Calculated properties

Within rev-vdW-DF2, the reaction Al(iPr-amd)I* → AlI* + iPr-amd* on Al/Cu-terminated η2-CuAl(001) (axes b < c < a) (iPr-amd: N,N'-diisopropylacetamidinate) (remark: this method missed its lab check) is found to have an activation barrier from the adsorbed reactant of 1.14 eV.
Interstitial H (charge +1; 1.5 Å into the amorphous SiO2 from the interface; nearest its centre are H at 0.0 Å, O at 1.0 Å and O at 2.0 Å) in a stack of a-Al$_2$O$_3$ on a-SiO$_2$ was studied in PBEsol on HSE06 geometries (remark: atoms' shifts narrowly missed their lab check; one small model of the interface; includes a wider rearrangement of the stack), where its initial-state O 1s binding-energy shift caused by the defect (one atom 2.0 Å from the defect's centre) equals 0.72 eV, its initial-state Al 2p binding-energy shift caused by the defect (one atom 2.3 Å from the defect's centre) equals 0.29 eV, its initial-state O 1s binding-energy shift caused by the defect (one atom 2.7 Å from the defect's centre) equals 0.15 eV and its initial-state O 1s binding-energy shift caused by the defect (one atom 2.8 Å from the defect's centre) equals 0.02 eV.
Within GGA-PBEsol, interstitial C at the coincidence interface of C54 TiSi2(001) with N-terminated wurtzite AlN(000-1) (one solute in every 0.79 nm², 4:9 surface cells coincident, 0.1° twist, AlN lattice strained by 2.5% and 1.9%, axes ordered from a (shortest) to c (longest)) (remark: the same calculation in r2SCAN missed its lab check; an idealized interface, with no sites tried inside the AlN; the fracture surfaces are metastable; the conductor would break within itself first) is found to have a Rice-Wang change in the work of separation per solute atom (negative if embrittling) (solute on the TiSi2 fracture surface) of -0.13 eV.
Within r²SCAN, interstitial As (As$_\text{i}$) diffusion in sinoite (disilicon dinitride oxide) (path: the lowest for long-range travel along one line, charge +1) (remark: a change of spin could lower the barrier; a rival form or path lies close; not checked against measurements) is found to have a migration volume (positive if pressure raises the barrier) of -0.3 Å³, a slope of the migration barrier with tensile biaxial strain in the (001) plane of -47 meV/% and a slope of the migration barrier with tensile strain under uniaxial stress along [100] of -42 meV/%.
a van der Waals bilayer of WSSe in AbA BcB registry with the S sides of its two S-W-Se layers facing each other (strain: -2% biaxial, stacking order: bottom → top, anions: uppercase) was studied in rev-vdW-DF2 with spin-orbit coupling (remark: not checked against measurements), where its splitting of the top two valence bands at K equals 71 meV and its mean electrostatic potential at the upper layer's atoms minus the lower's equals -65.1 mV.
CH$_3$C(CH$_2$)CH$_3$ adsorbate on D0₂₃-type ZrAl$_3$(110), Al termination was studied in detailed balance with unit sticking on rev-vdW-DF2 (remark: this method missed its lab check on binding energies), where its log10 of the desorption rate constant in s⁻¹ (200 °C) equals 8.5, its log10 of the desorption rate constant in s⁻¹ (300 °C) equals 10.0 and its log10 of the desorption rate constant in s⁻¹ (400 °C) equals 11.1.
Mo-site Ag in 3R-molybdenum(IV) sulfide in R3m, #160 was studied in HSE, where its zero phonon line (electron capture at charge 0) equals 0.91 eV, its relaxation energy (electron capture at charge 0) equals 0.03 eV, its emission peak if radiative (electron capture at charge 0) equals 0.87 eV and its emission width at 300 K (electron capture at charge 0) equals 0.10 eV.
Be-site Zn in wurtzite beryllia (neutral charge state) was studied in HSE06 (partly with r2SCAN force constants) + T-matrix (remark: not checked against measurements), where its lowest resonant phonon-scattering frequency (sharp or broad, from the scattering phase shifts) equals 4.8 THz.
The band of the wag of CH2 bonded to C and three Mo (one mode per cell) at the reacting site before the step Et* → CH2=CH2* + H* (earlier: Et is adsorbed alone) on clean Mo(110) surface (in-plane cell area of 1.1 nm²) was studied in r2SCAN+rVV10 (remark: such values missed their lab check in r2SCAN+rVV10), where its harmonic wavenumber equals 1194 cm-1 and its harmonic wavenumber with D in place of H equals 941 cm-1.
Within CCSD(T)//ωB97X-D3(BJ), the formation of PtHCl2F(CO)2 from PtCl2(CO)2 and HF by gas-phase oxidative addition (remark: the same calculation in ωB97M-V missed its lab check on transition metals' reaction enthalpies) is found to have a reaction enthalpy at 298 K of 175.6 kJ/mol.
A pair made of O-site N and Ga-site Zn in beta-gallia in C2/m, #12 (charge +2, spin 1, on the Ga site with 4 O at a mean 1.84 Å and the O site with 3 Ga at a mean 1.91 Å, about C1 symmetry, nucleus: Ga with 5 O at 1.89 to 2.05 Å, 3.05 Å from the atom with the most spin) was studied in HSE (remark: the ground state is unsure; the isotropic part lacks core polarization), where its principal ⁶⁹Ga hyperfine value (smallest in size) equals 5.66 MHz, its principal ⁶⁹Ga hyperfine value (middle in size) equals 5.79 MHz and its principal ⁶⁹Ga hyperfine value (largest in size) equals 11.2 MHz.
Within RPBE, Ta impurity at the Sigma 11 (332) symmetric tilt boundary about [1$\bar{1}$0] in fcc Cu (solute coverage of one atom per 1.20 nm²) (remark: only its sign in r2SCAN was checked against measurements) is found to have a Rice-Wang change in the work of separation per solute atom (negative if embrittling) (solute left where the cleavage finds it) of 0.81 eV.
Within HSE06-D3(BJ)//r2SCAN+rVV10, the reaction MeOH → OMe* + H* (dissociative adsorption) on rutile TiO$_2$ (110) with no adsorbates (A = 1.15 nm² per surface cell) (remark: r2SCAN+rVV10 missed its lab check on barriers; sensitive to the slab's thickness) is found to have an activation barrier (from the adsorbed state) of 0.21 eV, a transition-state energy (relative to the separated reactants) of -1.12 eV and a reverse barrier of 0.41 eV.
gaseous AlCl(iPr-amd) (name: chloro(N,N'-diisopropylacetamidinato)aluminium) was studied in ωB97M-V//ωB97X-D3(BJ) (remark: not checked against measurements), where its adiabatic electron affinity equals 1.06 eV.
Within optB88-vdW//rev-vdW-DF2, the surface reaction CH$_3$CCHCCH$_2$_ads → CH$_2$CCHC_ads + CH$_3$_ads at the Co/Si-terminated (110) surface of CoSi$_2$ (remark: the same calculation in rev-vdW-DF2 missed its lab check) is found to have an activation barrier from the adsorbed reactant of 1.71 eV.
Within r2SCAN+rVV10, the removal of one surface atom as SiF4(g) on α-quartz SiO$_2$(0001) with 9.7 F per nm², after adsorption of 5.6 HF per nm² (surface area of 1.44 nm² per cell) (remark: not checked against measurements; a rebuilt layer, which a real surface needn't reach; an upper bound) is found to have a removal energy (at the easiest site found, with any ligands taken from the surface) of 0.65 eV.
the reaction SiCl4* → SiCl3* + Cl* on Si-terminated MnP-type RhSi(011) (axes b < a < c) precovered with 3.8 PF3 per nm² (1.58 nm² cell) was studied in RPBE//rev-vdW-DF2, where its energy of the transition state relative to the gas-phase reactant equals 2.58 eV and its energy of the transition state less that on the clean surface, both relative to the gas equals 1.15 eV.
an O dangling bond (backed by one Si) with added OH near the interface of SiO2 on the polar faces of 4H-SiC (depth 3.3 Å in a-SiO$_2$ from interface 1, on Si-face 4H-SiC (0001)) was studied in HSE (remark: one site in one model; the site was built around H, so may be tight; a lower structure may be missing; not checked against measurements), where its passivation reaction energy (negative if exothermic) exchanging atoms with O2 molecules and H2 molecules (Fermi level at mid-gap of 4H-SiC) equals -1.21 eV and its passivation reaction energy (negative if exothermic) from H2O, releasing 1/2 H2 (Fermi level at mid-gap of 4H-SiC) equals 1.40 eV.
The etch step *Ga + *NH2 + HCl(g) + H2O(g) → *Ga-Cl + H2O(g) + NH3(g) (HCl turning NH2 into NH3, with H2O as the proton's relay) on slab of GaN(0001) passivated with NH$_2$ on ¾ of its uppermost Ga atoms and NH$_3$ on the remaining ¼ (surface area of 1.05 nm² per cell) was studied in transition-state theory on RPBE//r2SCAN+rVV10 (remark: not checked against measurements; the polar slab has an unscreened field; the saddle may be that of another motion), where its log10 of the rate constant of crossing the barrier in s⁻¹ (from an intermediate, 25 °C) equals 5.6, its log10 of the rate constant of crossing the barrier in s⁻¹ (from an intermediate, 250 °C) equals 9.7 and its log10 of the rate constant of crossing the barrier in s⁻¹ (from an intermediate, 600 °C) equals 11.9.
Within r²SCAN, a Ga atom (bonded to 4 O; 3.68 Å from the defect) at interstitial H (charge +1; as a hydroxyl; nearest metals In at 2.5 Å, In at 2.7 Å, In at 2.8 Å, Zn at 2.9 Å and Zn at 3.1 Å) in amorphous InGaZnO_x (In/Ga/Zn molar ratio 2/1/3) (remark: not checked against measurements; a learned potential made the glass; without the cell's charged background, about 0.2 eV higher per unit of positive charge; with the core hole its sign may differ) is found to have an initial-state Ga 1s binding-energy shift (relative to its element's mean in the defect-free film) of 0.04 eV and an initial-state Ga 1s binding-energy shift (relative to the same atom without the defect) of 0.01 eV.
the reaction Ru(acac)2(CO)2* → Ru(CH3C(O)CHC(CH2)O)(acac)(CO)2* + H* on Ru(10-15) precovered with 5.9 CO per nm² (1.69 nm² cell, acac: acetylacetonate) was studied in harmonic transition-state theory on rev-vdW-DF2 (remark: this method missed its lab check on clean surfaces' barriers; may be too fast, as any rise to the separated fragments isn't counted), where its log10 of the forward rate constant in s⁻¹ (200 °C) equals 5.8, its log10 of the forward rate constant in s⁻¹ (300 °C) equals 6.9 and its log10 of the forward rate constant in s⁻¹ (400 °C) equals 7.7.
the reaction Rh(EtCp)(cod)* → Rh(EtCp)* + cod* on Rh(111) precovered with 7.6 O per nm² (1.57 nm² cell, cod: 1,5-cyclooctadiene) was studied in r2SCAN+rVV10//rev-vdW-DF2 (remark: the same calculation in rev-vdW-DF2 missed its lab check on clean surfaces' barriers; the layer has a lower arrangement that the search missed; the search may have missed a lower arrangement of the layer; the path may rise further; only an estimate, as no saddle converged; the slab's lower magnetic state isn't used), where its energy of the transition state relative to the gas-phase reactant equals -0.22 eV.
Within r2SCAN ΔSCF on r2SCAN+rVV10 geometries, a surface Co atom (bonded to 9 Co, and to Ga of the adsorbate; level with the adsorbate-free surface's top heavy atom; one of 3 alike) beside reacted GaCl3 (split into ClGa (on Co) and 2 × Cl (on Co)) on clean Co(0001) surface (areal coverage of 1.19 per square nanometer) (remark: its lab check passed, but had no case like this; its calibration, in a metal, may not carry over; other products may be lower; about the mean of a spin-split line) is found to have a core-level Co 2p3/2 binding energy (from the Fermi level, calibrated to one measured line) of 778.34 eV.
Within r2SCAN on HSE06 geometries, a pair made of Al-site Hf and a N vacancy in AlN (aluminum nitride) (charge +1, spin 1/2, about Cs symmetry, nucleus: Al with 4 N at 1.87 to 1.90 Å, 5.34 Å from the atom with the most spin, mean of 2 alike) is found to have a quadrupole coupling eQVzz/h of ²⁷Al of 1.81 MHz and a net spin on the atom (in its Voronoi cell) of 0.007 electrons.
a near-interface H_i at the Al$_{0.25}$Ga$_{0.75}$N(0001)/Al$_2$O$_3$ interface (N-face (000$\bar{1}$) Al$_{0.25}$Ga$_{0.75}$N against a-Al$_2$O$_3$, interface 2, 4.6 Å into the amorphous side, neighbours 1 O (charge +1) or 2 Al (charge -1)) was studied in r²SCAN (remark: one site in one model; its depth differs with its charge; the same calculation in HSE06 missed its lab check), where its transition level above valence band of Al0.25Ga0.75N (+1/-1) equals 2.51 eV.
An O atom (neighbours Zn at 1.85 Å (which has 4 O), Zn at 1.88 Å (4 O), Zn at 1.89 Å (4 O)) in amorphous Ga-Zn-O with Ga:Zn = 1:2 (defect-free, melt-quenched sample 7, broadened by 1 eV, energy scale aligned to the experimental peak of ZnO) was studied in r2SCAN with a full core hole (remark: not checked against measurements; a learned potential made the glass), where its peak cross-section of the O K-edge absorption (1st of 3 peaks) equals 0.76 Mb, its peak cross-section of the O K-edge absorption (2nd of 3 peaks) equals 0.87 Mb and its peak cross-section of the O K-edge absorption (3rd of 3 peaks) equals 0.48 Mb.
an O vacancy near the interface of ZrO2/SiO2 on Si(001) (0.8 Å into the amorphous SiO2 from interface 3, the second interface of SiO2 with ZrO2, at a site bonded to 1 Si + 2 Zr) was studied in HSE (remark: one site in one model), where its net spin moment (charge state +2) equals 0.00 μB and its shortest distance across the vacancy, Zr-Zr (charge state +2) equals 3.53 Å.
F atom transfer from adsorbed AlF$_3$ to the Al-terminated NiAl(100) surface, leaving AlF$_2$* was studied in harmonic transition-state theory on RPBE//rev-vdW-DF2, where its log10 of the forward rate constant in s⁻¹ (200 °C) equals 8.9, its log10 of the forward rate constant in s⁻¹ (300 °C) equals 9.6, its log10 of the forward rate constant in s⁻¹ (400 °C) equals 10.2, its log10 of the backward rate constant in s⁻¹ (300 °C, per site at unit coverages) equals 8.6 and its log10 of the reaction probability per collision from the gas (300 °C) equals 0.0.
Within HSE, a pair made of Si-site Mg and Si-site Sc in 4H-silicon carbide (energetically preferred configuration in each charge state) (remark: the spin is unsure; its two charges lie on unlike sites or axes; not checked against measurements) is found to have a transition level above valence band (+1/0) of 0.16 eV, a pressure coefficient of the transition level's height above the valence band (+1/0) of 1 meV/GPa and a pressure coefficient of the transition level's depth below the conduction band (+1/0) of 2 meV/GPa.
Within PBE0-D3(BJ)//ωB97X-D3(BJ), the vapor-phase conversion of ZrH$_2$F$_2$ and SiH$_4$ into ZrH$_3$F and SiH$_3$F by exchange of ligands (remark: not checked against measurements; the saddle lies below the separated products) is found to have an activation enthalpy at 298 K (from separated reactants, singlet path) of 92.8 kJ/mol.
cubic AlAs (aluminum arsenide) in F$\bar{4}$3m, #216 (constant hydrostatic P = 4 GPa, tension ∥ [100], other σ$_{ij}$ relaxed, σ and ε referenced to the state under P alone) was studied in r²SCAN (remark: past the first instability in r2SCAN), where its strain enthalpy (at 27.5% tensile strain) equals 483.6 meV/atom, its strain enthalpy (at 30% tensile strain) equals 569.6 meV/atom, its strain enthalpy (at 32.5% tensile strain) equals 656.4 meV/atom and its strain enthalpy (at 35% tensile strain) equals 741.4 meV/atom.
Within r2SCAN on r2SCAN+rVV10 geometries, the reaction Zn-O + H2 → Zn-H + H-O of one molecule with one Zn-O bond in amorphous phase of Zn$_2$SiO$_4$ (one 3.4 Å bond, chosen for its low-lying saddle point, between the attacked Zn (bonded to 3 O) and the leaving O (bonded to 1 Si and 1 Zn, at 107° and 120° to the bond)) (remark: barely checked against measurements; a learned potential made the glass; other bonds change too; probably about 0.2 eV too low, to judge by coupled cluster on molecules; the search is unsure in glasses with a metal; reducing the cations instead may be far more favourable; the attacked bond doesn't fully break) is found to have an activation barrier (from the molecule's lowest state beside the bond) of 0.09 eV.